Within r2SCAN, La2Pd9Ag (P4/mmm) is found to have a states at the Fermi level of 0.66 per eV per atom.
Within r2SCAN, Sr2Ir5Ga4 (Fmmm) is found to have an absorption of a small sphere in water (400 to 700 nm) of 22 μm²/μm³ and an absorption of a small sphere in water (700 to 1350 nm) of 5.1 μm²/μm³.
Within r2SCAN, LaIrSi (P213) is found to have a unscreened plasma energy of free electrons of 2.52 eV, a lowest plasmon of 14.21 eV, a sunlight absorbed by an opaque piece of 48 %, a daylight through a 10 nm film of 25 % and a mean interband ε2 from 800 to 2500 nm of 28.
Within r2SCAN+rVV10, Hg2HfCl5 (P-1) is found to have a formation energy of -1.47 eV/atom.
Within r2SCAN, RaMg(CO3)2 (R-3m) is found to have an electron density of states mass of 1.3 m_e, an effective density of conduction states at 300 K of 3.7e+19 per cm³, a distance to the next conduction band of 0.01 eV, a hole mass of 2.0 m_e, a hole density of states mass of 2.5 m_e and an effective density of valence states at 300 K of 9.9e+19 per cm³.
Within r2SCAN, NaCoCrSe3 (P21/m) is found to have a formation energy of -0.79 eV/atom.
Within r2SCAN, Ag3InGa3 (P63/mmc) is found to have a nearest neighbours (Ag–Ga) of 2.68 Å and a nearest neighbours (Ag–In) of 2.93 Å.
Within r2SCAN+rVV10, Rb3NpSe4 (P2/c) is found to have a band centre from the valence band top (filled shells, Se 4p) of -1.29 eV.
Within r2SCAN+rVV10, C3H5N4NaO6 (P21/c) is found to have a mean electron effective mass of 22.00 m_e.
Within r2SCAN+rVV10, C2H4AgN3S2 (P21/c) is found to have a mean Bader charge (Ag) of 0.42 e, a mean Bader charge (C) of 0.83 e, a mean Bader charge (N) of -1.33 e, a mean Bader charge (H) of 0.48 e and a mean Bader charge (S) of -0.01 e.
Within r2SCAN, SrLa2S2F4 (I4/mmm) is found to have a gap slope with pressure of -14.0 meV/GPa, a calculated gap slope with log volume of 1.28 eV, a calculated least direct gap slope with log volume of 1.28 eV and a hydrostatic bulk modulus of 91.6 GPa.
C26H30Cl2F2N4O2Pd (P-1) was studied in r2SCAN+rVV10, where its mean Bader charge (F) equals -0.69 e.
Within r2SCAN+rVV10, C24H16N2 (Cm) is found to have an energy above hull of 182 meV/atom, a cohesive energy of 5.49 eV/atom and a density of 1.42 g/cm³.
C6H12O6 (P21) was studied in r2SCAN+rVV10, where its electron mass (at 4° from c) equals 1.1 m_e, its electron mass (at 4° from the normal to the bc plane) equals 2.3 m_e and its electron mass (along b) equals 5.3 m_e.
BaAg3Ga (Fmm2) was studied in r2SCAN, where its permittivity at 633 nm (ε1) equals -10 and its permittivity at 633 nm (ε2) equals 16.
Ba6CuAg (P-31c) was studied in r2SCAN, where its elastic constant (C11) equals 19.0 GPa, its elastic constant (C12) equals 6.8 GPa, its elastic constant (C13) equals 5.9 GPa, its elastic constant (C33) equals 22.8 GPa, its elastic constant (C44) equals 5.4 GPa and its elastic constant (C15) equals -0.7 GPa.
Within r2SCAN+rVV10, Cs2HgSiCl6 (Fm-3m) is found to have a formation energy of -1.61 eV/atom.
C10H20CuN2O4 (P1) was studied in r2SCAN+rVV10, where its mean Bader charge (N) equals -1.13 e, its mean Bader charge (H) equals 0.10 e, its mean Bader charge (Cu) equals 1.15 e, its mean Bader charge (C) equals 0.41 e and its mean Bader charge (O) equals -1.25 e.
Within r2SCAN, KY(CN2)2 (Pbcn) is found to have an electron mass (along a) of 1.4 m_e, an electron mass (along b) of 1.6 m_e and an electron mass (along c) of 2.1 m_e.
Y8RuAl3 (P63mc) was studied in r2SCAN, where its electrons per atom (filled shells, Y 4d) equals 2.0, its band centre from the Fermi level (filled shells, Y 4d) equals -1.41 eV, its electrons per atom (filled shells, Ru 4d) equals 7.4, its band centre from the Fermi level (filled shells, Ru 4d) equals -1.89 eV, its electrons per atom (filled shells, Al 3p) equals 2.5 and its band centre from the Fermi level (filled shells, Al 3p) equals -1.54 eV.
Ag5F (Cmmm) was studied in r2SCAN, where its mean Bader basin volume (Ag) equals 17.3 Å³ and its mean Bader basin volume (F) equals 10.8 Å³.
Within HSE06, Cs3(O2)2 (Fdd2) is found to have a calculated least direct gap of 0.41 eV.
La2In5Bi5 (C2/m) was studied in r2SCAN+rVV10, where its volume equals 30.4 Å³/atom.
Sc4AsPS2 (P2/m) was studied in r2SCAN, where its mean Bader basin volume (Sc) equals 10.8 Å³, its mean Bader basin volume (As) equals 28.3 Å³, its mean Bader basin volume (P) equals 27.0 Å³ and its mean Bader basin volume (S) equals 25.7 Å³.
CsNiScBr6 (P312) was studied in r2SCAN+U+rVV10, where its energy above hull equals 66 meV/atom and its density equals 3.75 g/cm³.
Within r2SCAN+rVV10, TaV2Se6 (C2/m) is found to have a nearest neighbours (V–Se) of 2.43 Å and a nearest neighbours (Ta–Se) of 2.56 Å.
Cs2CeBi2Se6 (C2/m) was studied in r2SCAN+rVV10, where its field gradient Vzz (Cs) equals -10.8 ×10²¹ V/m², its field gradient's asymmetry (Cs) equals 0.14, its quadrupole coupling size (Cs) equals 0.892 MHz, its highest NQR line (Cs) equals 0.191 MHz, its field gradient Vzz (Ce) equals 4.38 ×10²¹ V/m² and its field gradient's asymmetry (Ce) equals 0.19.
Within r2SCAN, GdRuO3 perovskite is found to have a mean Bader charge (Gd) of 2.14 e, a mean Bader charge (Ru) of 1.46 e and a mean Bader charge (O) of -1.20 e.
Within r2SCAN, Y4SbS3 (Cmmm) is found to have a states at Fermi level with spin-orbit coupling of 0.37 per eV per atom.
Ti2CuGa (P4/mmm) was studied in r2SCAN, where its electrons per atom (filled shells, Ga 4p) equals 2.7 and its band centre from the Fermi level (filled shells, Ga 4p) equals -2.87 eV.
Ca2Pt2O7 (Fd-3m) was studied in r2SCAN, where its colour CIELAB (L*) equals 49, its colour CIELAB (a*) equals 0.00, its colour CIELAB (b*) equals -11 and its colour CIELAB (C*) equals 11.
Rb4PbO3 (Pbca) was studied in r2SCAN, where its nearest neighbours (Pb–O) equals 2.17 Å and its nearest neighbours (Rb–O) equals 2.73 Å.